Simulation summary

DFT (r2SCAN) run on rutile MgF2 in P42/mnm, substitutional In impurity at the Mg site, 1 in every 8 substituted (remark: doubtful) finished: largest spin moment on one atom = 0.178 μB